{"formula": "In₄CdZnO₈", "sg": "F4̄3m, #216", "case": "neutral missing In atom, 28 atoms per supercell, pure elements as reference", "xc": "DFT-PBEsol", "remark": "doubtful", "ΔEf [eV]": 8.50}
{"formula": "VNb₂N₃", "sg": "P6̄m2, #187", "case": "neutral missing N atom (next to 3 Nb and 3 V), 24 atoms per supercell, pure elements as reference", "xc": "PET-OMat-S (machine-learned potential)", "ΔEf [eV]": 3.39}
{"formula": "CuZr₂Se₄", "sg": "I4₁/amd, #141", "case": "neutral Cu on the Se site, 28 atoms per supercell, pure elements as reference", "xc": "PET-MAD-S 1.6 (machine-learned potential)", "ΔEf [eV]": 4.14}
{"formula": "Al2GaP2As", "sg": "P3m1", "case": "neutral Al vacancy (next to 4 P), 24-atom cell, from the pure elements", "xc": "PBE+D3(BJ)", "remark": "doubtful: it includes the strain energy of another functional's geometry", "ΔEf [eV]": 4.74}
{"formula": "AlGa₂InO₆", "sg": "R3, #146", "case": "neutral missing Ga atom (site 1 of 2), 40 atoms per supercell, pure elements as reference", "xc": "PET-OMat-S (machine-learned potential)", "ΔEf [eV]": 8.27}
{"formula": "Al3PAs2", "sg": "Imm2", "case": "neutral P interstitial, 54-atom cell, from the pure elements", "xc": "DFT-PBEsol", "remark": "doubtful", "ΔEf [eV]": 2.96}
{"formula": "WMoN2", "sg": "P3m1", "case": "neutral Mo vacancy, 36-atom cell, from the pure elements", "xc": "DFT-PBEsol", "ΔEf [eV]": 1.98}
{"formula": "CrWTe₄", "sg": "P6̄m2, #187", "case": "neutral W on the Te site (next to 3 Cr), 24 atoms per supercell, pure elements as reference", "xc": "rev-vdW-DF2", "ΔEf [eV]": 3.32}
{"formula": "GeSi5", "sg": "Imm2", "case": "neutral Ge vacancy, 30-atom cell, Si-rich", "xc": "rev-vdW-DF2", "remark": "doubtful: it includes the strain energy of another functional's geometry", "ΔEf [eV]": 3.34}
{"formula": "CdZnTe2", "sg": "R3m", "case": "neutral Te vacancy (next to 1 Cd and 3 Zn), 28-atom cell, from the pure elements", "xc": "DFT-PBE", "ΔEf [eV]": 2.45}
{"formula": "NbSi₂", "sg": "P3₂12, #153", "case": "neutral Nb on the Si site, supercell of 27 atoms, under niobium-rich conditions", "xc": "MACE-MPA-0 (machine-learned potential)", "ΔEf [eV]": 0.84}
{"formula": "Bi₂MnTe₄", "case": "neutral missing Te atom (next to 3 Bi) in a sheet, 28 atoms per supercell, pure elements as reference", "xc": "DFT-PBEsol", "ΔEf [eV]": 1.22}
{"formula": "SnNbS₂", "sg": "P6₃/mmc, #194", "case": "neutral missing Nb atom, 32 atoms per supercell, pure elements as reference", "xc": "DFT-PBE", "ΔEf [eV]": 5.06}
{"formula": "HgGeSb₂Te₅", "sg": "P3m1, #156", "case": "neutral interstitial O atom, 36 atoms per supercell, pure elements as reference", "xc": "rev-vdW-DF2", "remark": "doubtful", "ΔEf [eV]": -0.97}
{"formula": "GeSi₂", "sg": "P3m1, #156", "case": "neutral Si on the Ge site (site 2 of 4), supercell of 36 atoms, under silicon-rich conditions", "xc": "DFT-PBEsol", "ΔEf [eV]": 0.02}
{"formula": "Al₂GaIn₃Sb₆", "sg": "P4̄m2, #115", "case": "neutral missing In atom (site 2 of 2), 24 atoms per supercell, pure elements as reference", "xc": "SevenNet-l3i5 (machine-learned potential)", "ΔEf [eV]": 1.39}
{"formula": "TiZrPb₂O₆", "sg": "Pmm2, #25", "case": "neutral native O interstitial, 30 atoms per supercell, pure elements as reference", "xc": "SevenNet-l3i5 (machine-learned potential)", "ΔEf [eV]": 0.95}
{"formula": "Hf3Ge3N8", "sg": "R3", "case": "neutral N vacancy (next to 1 Ge and 2 Hf), 28-atom cell, from the pure elements", "xc": "DFT-PBEsol", "ΔEf [eV]": 2.79}
{"formula": "Al2CS", "sg": "R3m", "case": "neutral S-on-C antisite, 28-atom cell, from the pure elements", "xc": "SCAN", "remark": "doubtful: it includes the strain energy of another functional's geometry", "ΔEf [eV]": -0.46}
{"formula": "ReKO₄", "sg": "C2/c, #15", "case": "neutral missing O atom, 24 atoms per supercell, pure elements as reference", "xc": "DFT-r2SCAN", "remark": "doubtful: it includes the strain energy of another functional's geometry", "ΔEf [eV]": 4.05}
{"formula": "fcc Ir", "case": "neutral interstitial N atom, 27 atoms per supercell, pure elements as reference", "xc": "DFT-r2SCAN", "remark": "doubtful: it includes the strain energy of another functional's geometry", "ΔEf [eV]": 3.36}
{"formula": "CaSrGe", "sg": "Pnma, #62", "case": "neutral missing Ca atom, 24 atoms per supercell, pure elements as reference", "xc": "PET-OMat-S (machine-learned potential)", "ΔEf [eV]": 2.02}
{"formula": "Sc4InN5", "sg": "Immm", "case": "neutral N interstitial, 30-atom cell, from the pure elements", "xc": "MACE-MPA-0 (machine-learned potential)", "ΔEf [eV]": 3.23}
{"formula": "CrSiTe3", "sg": "R-3", "case": "neutral Si interstitial, 30-atom cell, from the pure elements", "xc": "rev-vdW-DF2", "ΔEf [eV]": 2.22}